Computed values

We ran PBE0@PBE on cubic perovskite caesium calcium fluoride (Pm-3m, cubic) (+1.12% shear strain between [110] and [001]) and found that its calculated minimum direct band gap is 10.16 eV. We ran PBE0@PBE on monoclinic Ga2 Ge1 O7 Si1 (Cm, monoclinic) and found that its calculated minimum direct band gap is 5.370 eV. We ran GW (G₀W₀@PBE) on scheelite calcium wolframate and found that its calculated minimum direct band gap is 5.988 eV. When monoclinic Cl6 Ge1 Sn1 Tl2 (Pm, monoclinic) is calculated with PBEsol, the calculated minimum direct band gap is 2.663 eV. When cubic Ba1 Hf1 O6 Sn1 Sr1 (F-43m, cubic) (+0.75% uniaxial strain along [110]) is calculated with GLLB-SC, the calculated minimum direct band gap is 6.965 eV. We ran PBEsol on orthorhombic Pb3 S1 Se1 Te1 (Imm2, orthorhombic) (remark: doubtful: the gap is so narrow that the bands may be crossed or inverted) and found that its calculated minimum direct band gap is 0.142 eV. When rhombohedral Ge1 Si7 (R3m, rhombohedral) (+3% uniaxial strain along [0001]) is calculated with LAK, the calculated minimum direct band gap is 2.154 eV. When an ultrathin sheet of S1 Se1 Sn1 (+2% biaxial strain in its plane) is calculated with HSE06@PBE, the calculated minimum direct band gap is 1.768 eV.